Simulation summary

Calculations on an O atom (bonded to 2 In and 2 Zn; 2.97 Å from the defect) at an O vacancy holding two H (charge +2; as one H on metal and a hydroxyl; the missing O was bonded to 3 In and 1 Zn; nearest metals In at 2.1 Å, In at 2.1 Å, Zn at 2.5 Å, In at 2.6 Å and Zn at 3.2 Å) in non-crystalline In–Ga–Zn oxide with [In]:[Ga]:[Zn] = 2:1:3 with HSE06 on r²SCAN geometries (remark: such values missed their lab check; a learned potential made the glass) yield a C_Q(¹⁷O) of -1.48 MHz.
Calculations on an O atom (bonded to 2 In and 2 Zn; 3.61 Å from the defect) at an O vacancy with one H 4.0 Å away (charge +1; as H on metal; the missing O was bonded to 1 In and 2 Zn; the metals nearest to the vacant site are Zn at 1.8 Å, In at 2.2 Å, Zn at 2.3 Å, In at 2.8 Å and Ga at 3.1 Å) in amorphous InGaZnO4 (cooled at 270 K/ps) with r²SCAN (remark: such values missed their lab check; a learned potential made the glass; includes a lasting rearrangement of the glass; the sign means little, as η is near 1) yield a C_Q(¹⁷O) of 4.20 MHz and an EFG tensor asymmetry of 0.93.
Calculations on an O atom (bonded to 3 Ga; 3.68 Å from the defect) at interstitial H (charge +1; as a hydroxyl; nearest metals Ga at 2.4 Å, Ga at 2.4 Å, Ga at 2.8 Å, Zn at 2.9 Å and Ga at 3.0 Å) in Ga-Zn-O in the amorphous phase (Ga:Zn at. ratio 5:1) with HSE06 on r²SCAN geometries (remark: such values missed their lab check; a learned potential made the glass) yield a C_Q(¹⁷O) of 5.77 MHz.
Calculations on an O atom (bonded to 2 Ga and 1 Zn; 2.52 Å from the defect) at an O vacancy (charge +2; the missing O was bonded to 1 Ga and 2 Zn; nearest metals Zn at 2.1 Å, Zn at 2.1 Å, Ga at 2.5 Å, Zn at 2.9 Å and Zn at 3.3 Å) in Ga-Zn-O in the amorphous phase (Ga:Zn at. ratio 1:2) with HSE06 on r²SCAN geometries (remark: such values missed their lab check; a learned potential made the glass; includes a lasting rearrangement of the glass) yield a C_Q(¹⁷O) of 6.04 MHz.
With HSE06 on r²SCAN geometries, we obtain for an O atom (bonded to 2 Ga; to 3 Ga without the defect; 2.62 Å from the defect) at an O vacancy holding two H (charge +2; as one H on metal and a hydroxyl; the missing O was bonded to 2 Ga and 1 Zn; nearest metals Ga at 1.8 Å, Ga at 1.9 Å, Zn at 2.6 Å, Ga at 2.9 Å and Ga at 3.7 Å) in amorphous In-Ga-Zn oxide (In:Ga:Zn = 1:4:1) (remark: such values missed their lab check; a learned potential made the glass) a C_Q(¹⁷O) of 5.65 MHz.
Calculations on an O atom (bonded to 2 In and 2 Zn; 2.49 Å from the defect) at interstitial H (charge +1; as a hydroxyl; nearest metals Zn at 2.6 Å, In at 2.6 Å, In at 2.7 Å, In at 2.7 Å and In at 2.8 Å) in non-crystalline In–Ga–Zn oxide with [In]:[Ga]:[Zn] = 5:1:3 with LAK on r²SCAN geometries (remark: such values missed their lab check; a learned potential made the glass) yield a C_Q(¹⁷O) of -1.26 MHz.
Calculations on an O atom (bonded to 1 In, 1 Ga and 1 Zn; 3.38 Å from the defect) at an O vacancy (charge +2; the missing O was bonded to 1 In, 1 Ga and 1 Zn; nearest metals Ga at 2.1 Å, Zn at 2.1 Å, In at 2.2 Å, Ga at 3.1 Å and Ga at 3.3 Å) in non-crystalline In–Ga–Zn oxide with [In]:[Ga]:[Zn] = 3:2:1 with HSE06 on r²SCAN geometries (remark: such values missed their lab check; a learned potential made the glass) yield a C_Q(¹⁷O) of 5.10 MHz.
With HSE06 on r²SCAN geometries, we obtain for an O atom (bonded to 2 Ga and 2 Zn; 3.21 Å from the defect) at an O vacancy (charge +2; the missing O was bonded to 1 Ga and 2 Zn; nearest metals Ga at 2.3 Å, Zn at 2.4 Å, Zn at 2.9 Å, Ga at 2.9 Å and Ga at 3.1 Å) in Ga-Zn-O in the amorphous phase (Ga:Zn at. ratio 1:1) (remark: such values missed their lab check; a learned potential made the glass) a C_Q(¹⁷O) of 3.49 MHz.
With r²SCAN, we obtain for an O atom (bonded to 2 In, 1 Ga and 1 Zn; 3.11 Å from the defect) at an O vacancy holding one H (charge -1; as H on metal; the missing O was bonded to 4 In; nearest metals In at 1.5 Å, In at 2.1 Å, In at 2.2 Å, In at 2.5 Å and Zn at 3.7 Å) in non-crystalline In–Ga–Zn oxide with [In]:[Ga]:[Zn] = 5:1:6 (remark: such values missed their lab check; a learned potential made the glass; it may ionize in a larger cell; metals trap two of the electrons, and in HSE06 such forms are almost never as stable as charge +1) a C_Q(¹⁷O) of 2.50 MHz and an EFG tensor asymmetry of 0.57.
With r²SCAN, we obtain for an O atom (bonded to 2 Ga and 1 Zn; 2.63 Å from the defect) at interstitial H (charge -1; as H on metal; nearest metals Ga at 1.6 Å, Ga at 2.7 Å, Zn at 2.7 Å, Zn at 3.0 Å and Zn at 3.3 Å) in non-crystalline In–Ga–Zn oxide with [In]:[Ga]:[Zn] = 1:2:1 (remark: such values missed their lab check; a learned potential made the glass; usually not the lowest form at this charge) a C_Q(¹⁷O) of 5.59 MHz and an EFG tensor asymmetry of 0.65.
With r²SCAN, we obtain for an O atom (bonded to 2 In and 1 Ga; 2.73 Å from the defect) at an O vacancy (charge 0; the missing O was bonded to 2 Ga and 1 Zn; nearest metals Ga at 1.5 Å, Ga at 1.5 Å, Zn at 2.0 Å, Ga at 2.9 Å and Zn at 3.5 Å) in non-crystalline In–Ga–Zn oxide with [In]:[Ga]:[Zn] = 1:3:2 (remark: such values missed their lab check; a learned potential made the glass) a C_Q(¹⁷O) of 4.24 MHz and an EFG tensor asymmetry of 0.69.
Calculations on an O atom (bonded to 3 In; 3.26 Å from the defect) at an O vacancy holding one H (charge +1; as H on metal; the missing O was bonded to 1 In, 1 Ga and 1 Zn; nearest metals Ga at 1.8 Å, Zn at 2.0 Å, In at 2.2 Å, In at 3.3 Å and In at 3.7 Å) in non-crystalline In–Ga–Zn oxide with [In]:[Ga]:[Zn] = 10:1:1 with HSE06 on r²SCAN geometries (remark: such values missed their lab check; a learned potential made the glass; the structure isn't a minimum in HSE06) yield a C_Q(¹⁷O) of 2.58 MHz.
With HSE06 on r²SCAN geometries, we obtain for an O atom (bonded to 3 In and 1 Ga; 3.53 Å from the defect) at interstitial H (charge -1; as a hydroxyl; nearest metals Ga at 2.5 Å, In at 2.6 Å, In at 2.7 Å, Ga at 2.8 Å and In at 3.5 Å) in amorphous In-Ga oxide (In:Ga = 2:1) (remark: such values missed their lab check; a learned potential made the glass; it may ionize in a larger cell; metals trap two of the electrons, and in HSE06 such forms are almost never as stable as charge +1) a C_Q(¹⁷O) of 2.71 MHz.
With LAK on r²SCAN geometries, we obtain for an O atom (bonded to 4 Zn; 3.82 Å from the defect) at interstitial H (charge +1; as a hydroxyl; nearest metals Zn at 2.3 Å, Zn at 2.5 Å, Zn at 2.5 Å, Zn at 2.6 Å and Zn at 2.7 Å) in amorphous Ga-Zn oxide (Ga:Zn = 1:5) (remark: such values missed their lab check; a learned potential made the glass; the sign means little, as η is near 1) a C_Q(¹⁷O) of 1.81 MHz.
Calculations on an O atom (bonded to 1 In, 1 Ga and 1 Zn; 2.69 Å from the defect) at interstitial H (charge -1; as a hydroxyl; nearest metals Zn at 2.4 Å, In at 2.5 Å, In at 2.5 Å, Ga at 2.7 Å and Ga at 2.7 Å) in non-crystalline In–Ga–Zn oxide with [In]:[Ga]:[Zn] = 2:3:1 with LAK on r²SCAN geometries (remark: such values missed their lab check; a learned potential made the glass; metals trap two of the electrons, and in HSE06 such forms are almost never as stable as charge +1) yield a C_Q(¹⁷O) of 3.18 MHz.
With LAK on r²SCAN geometries, we obtain for an O atom (bonded to 3 In; 3.86 Å from the defect) at an O vacancy with one H 4.0 Å away (charge -1; as H on metal; the missing O was bonded to 4 In; the metals nearest to the vacant site are In at 1.7 Å, In at 1.9 Å, In at 2.0 Å, Zn at 3.7 Å and Ga at 3.8 Å) in amorphous In-Ga-Zn oxide (In:Ga:Zn = 4:1:1) (remark: such values missed their lab check; a learned potential made the glass; metals trap two of the electrons, and in HSE06 such forms are almost never as stable as charge +1) a C_Q(¹⁷O) of 3.34 MHz.
With HSE06 on r²SCAN geometries, we obtain for an O atom (neighbours Ga at 1.80 Å (which has 4 O), Zn at 1.91 Å (4 O), Zn at 1.92 Å (5 O); 3.78 Å from the defect) at an O vacancy (charge 0; the missing O was bonded to 2 Ga and 1 Zn; nearest metals Ga at 1.0 Å, Ga at 2.0 Å, Zn at 2.4 Å, Zn at 3.1 Å and Zn at 3.6 Å) in non-crystalline In–Ga–Zn oxide with [In]:[Ga]:[Zn] = 1:3:6 (remark: such values missed their lab check; a learned potential made the glass) a C_Q(¹⁷O) of 5.08 MHz and an EFG tensor asymmetry of 0.63.
With LAK on r²SCAN geometries, we obtain for an O atom (bonded to 3 In; 2.87 Å from the defect) at an O vacancy holding two H (charge +2; as one H on metal and a hydroxyl; the missing O was bonded to 3 In; nearest metals In at 1.9 Å, In at 2.2 Å, In at 2.7 Å, In at 3.1 Å and In at 3.3 Å) in In-Zn-O in the amorphous phase (In:Zn at. ratio 5:1) (remark: such values missed their lab check; a learned potential made the glass) a C_Q(¹⁷O) of 5.30 MHz.
With r²SCAN, we obtain for an O atom (neighbours Zn at 1.95 Å (which has 4 O), Zn at 1.97 Å (4 O), Zn at 1.97 Å (4 O), Zn at 2.05 Å (6 O); 3.33 Å from the defect) at interstitial H (charge -1; as H on metal; nearest metals Zn at 1.6 Å, Zn at 1.9 Å, In at 2.2 Å, Zn at 3.0 Å and Zn at 3.1 Å) in amorphous In-Zn oxide (In:Zn = 1:3) (remark: such values missed their lab check; a learned potential made the glass; usually not the lowest form at this charge) a C_Q(¹⁷O) of -3.09 MHz and an EFG tensor asymmetry of 0.88.
Calculations on an O atom (bonded to 2 In and 2 Zn; 3.42 Å from the defect) at an O vacancy holding one H (charge +1; as H on metal; the missing O was bonded to 3 In; nearest metals In at 2.0 Å, In at 2.3 Å, In at 2.4 Å, In at 3.1 Å and In at 3.2 Å) in amorphous In-Zn oxide (In:Zn = 2:1) with HSE06 on r²SCAN geometries (remark: such values missed their lab check; a learned potential made the glass; the structure isn't a minimum in HSE06) yield a C_Q(¹⁷O) of -1.93 MHz.
Calculations on an O atom (bonded to 3 In; to 4 In without the defect; 3.61 Å from the defect) at an O vacancy with one H 2.0 Å away (charge -1; as H on metal; the missing O was bonded to 3 In; the metals nearest to the vacant site are In at 1.7 Å, In at 1.7 Å, In at 2.2 Å, Ga at 3.6 Å and Ga at 3.6 Å) in amorphous In-Ga-Zn oxide (In:Ga:Zn = 3:1:2) with LAK on r²SCAN geometries (remark: such values missed their lab check; a learned potential made the glass; metals trap two of the electrons, and in HSE06 such forms are almost never as stable as charge +1) yield a C_Q(¹⁷O) of 3.02 MHz.
Calculations on an O atom (bonded to 2 In and 2 Ga; to 2 In and 1 Ga without the defect; 3.12 Å from the defect) at interstitial H (charge -1; as a hydroxyl; nearest metals Ga at 2.3 Å, Ga at 2.6 Å, In at 2.7 Å, Ga at 2.8 Å and Ga at 3.1 Å) in amorphous In-Ga oxide (In:Ga = 1:5) with LAK on r²SCAN geometries (remark: such values missed their lab check; a learned potential made the glass; metals trap two of the electrons, and in HSE06 such forms are almost never as stable as charge +1; the sign means little, as η is near 1) yield a C_Q(¹⁷O) of 1.75 MHz.
With r²SCAN, we obtain for an O atom (neighbours Zn at 1.89 Å (which has 4 O), Zn at 1.95 Å (4 O), Zn at 1.97 Å (4 O), Zn at 2.07 Å (4 O); 3.86 Å from the defect) at an O vacancy (charge 0; the missing O was bonded to 2 In and 2 Zn; nearest metals In at 1.5 Å, Zn at 2.0 Å, In at 2.5 Å, Zn at 2.5 Å and Zn at 3.3 Å) in amorphous In-Zn oxide (In:Zn = 1:5) (remark: such values missed their lab check; a learned potential made the glass; includes a lasting rearrangement of the glass) a C_Q(¹⁷O) of 1.37 MHz and an EFG tensor asymmetry of 0.72.
With LAK on r²SCAN geometries, we obtain for an O atom (bonded to 1 Ga and 3 Zn; 2.85 Å from the defect) at an O vacancy (charge +2; the missing O was bonded to 1 In, 1 Ga and 1 Zn; nearest metals Ga at 1.9 Å, Zn at 2.0 Å, In at 2.6 Å, Ga at 3.3 Å and Ga at 3.3 Å) in non-crystalline In–Ga–Zn oxide with [In]:[Ga]:[Zn] = 2:1:2 (remark: such values missed their lab check; a learned potential made the glass; includes a lasting rearrangement of the glass) a C_Q(¹⁷O) of 3.01 MHz.
Calculations on an O atom (bonded to 3 Ga; 3.04 Å from the defect) at an O vacancy (charge 0; the missing O was bonded to 2 In and 2 Ga; nearest metals Ga at 1.5 Å, In at 1.8 Å, In at 2.2 Å, Ga at 2.5 Å and Ga at 3.7 Å) in In-Ga-O in the amorphous phase (In:Ga at. ratio 1:2) with r²SCAN (remark: such values missed their lab check; a learned potential made the glass) yield a C_Q(¹⁷O) of 5.32 MHz and an EFG tensor asymmetry of 0.24.
Calculations on an O atom (bonded to 2 Ga and 1 Zn at 1.86 to 1.98 Å) in Ga-Zn-O in the amorphous phase (Ga:Zn at. ratio 2:1) (defect-free quenched configuration #7) with LAK on r²SCAN geometries (remark: such values missed their lab check; a learned potential made the glass) yield a C_Q(¹⁷O) of 6.55 MHz.
Calculations on an O atom (bonded to 2 In and 1 Ga; 1.89 Å from the defect) at interstitial H (charge -1; as a hydroxyl; nearest metals Zn at 2.4 Å, In at 2.6 Å, Ga at 2.6 Å, In at 2.7 Å and In at 2.9 Å) in non-crystalline In–Ga–Zn oxide with [In]:[Ga]:[Zn] = 3:1:1 with LAK on r²SCAN geometries (remark: such values missed their lab check; a learned potential made the glass; metals trap two of the electrons, and in HSE06 such forms are almost never as stable as charge +1; includes a lasting rearrangement of the glass) yield a C_Q(¹⁷O) of 5.28 MHz.
With r²SCAN with semicore states, we obtain for an O atom (bonded to 1 In and 2 Ga at 1.84 to 2.15 Å) in amorphous In-Ga oxide (In:Ga = 1:1) (defect-free, quenched sample 5) (remark: such values missed their lab check; a learned potential made the glass) a C_Q(¹⁷O) of 5.24 MHz.
With HSE06 on r²SCAN geometries, we obtain for an O atom (bonded to 2 In and 1 Ga; 3.64 Å from the defect) at interstitial H (charge +1; as a hydroxyl; nearest metals In at 2.4 Å, In at 2.6 Å, Ga at 2.8 Å, In at 2.8 Å and In at 3.0 Å) in In-Ga-O in the amorphous phase (In:Ga at. ratio 3:1) (remark: such values missed their lab check; a learned potential made the glass; includes a lasting rearrangement of the glass) a C_Q(¹⁷O) of 5.43 MHz.